Calculated properties

When NiCuSn2 in P-3m1 is calculated with r²SCAN, the heat of formation is -0.11 eV atom⁻¹.
When Li3YN2 in Ia-3 is calculated with HSE, the heat of formation is -0.84 eV atom⁻¹.